Simulation summary

reaction SiBr3N(CH3)2* → N(CH3)2* + SiBr3* on Mo/Si-terminated tetragonal MoSi2(110); RPBE//rev-vdW-DF2 (remark: an adsorbate has partly split; only an estimate, as no saddle converged); activation barrier from the adsorbed reactant: 1.11 eV